compound & symmetry & theory & direct absorption onset at α = 1 μm⁻¹ [eV] & computed absorption edge offset above Eg [eV] & direct absorption onset at α = 10 μm⁻¹ [eV] & absorption coefficient at 589 nm from direct transitions [per μm] & ideal PCE at 0.5 μm absorber thickness (direct transitions only) [%] \\
\hline
Rb2NaYBr6 & P21/c & r²SCAN+rVV10 shifted to the HSE06 gap & 5.81 & 0.07 & 5.89 & 0.00 & 0.0 \\